Calculated properties

Task: estimate the MACE-MPA-0+D3(BJ) (machine-learned potential) result for the In$_{3}$Al$_{2}$Sb$_{5}$ (100) surface (space group I-4m2, #119) (9.0 Å film).
Answer: E$_{surf}$ 0.61 J/m2

Task: estimate the PBEsol+SOC result for the CrRh$_{3}$ (0001) surface (space group P6$_{3}$/mmc, #194) (8.4 Å film) (remark: doubtful: it includes the strain energy of another functional's geometry).
Answer: E$_{surf}$ 2.58 J/m2

Task: estimate the MACE-MPA-0 (machine-learned potential) result for the CoCrP$_{2}$ (110) surface (space group Pmc2$_{1}$, #26) (8.2 Å film).
Answer: E$_{surf}$ 1.40 J/m2

Q: What does LDA give for the LiGaSi$_{2}$O$_{6}$ clinopyroxene (001) surface (space group C2/c, #15) (9.9 Å film) (remark: doubtful: it includes the strain energy of another functional's geometry)?
A: The E$_{surf}$ is 1.60 J/m2.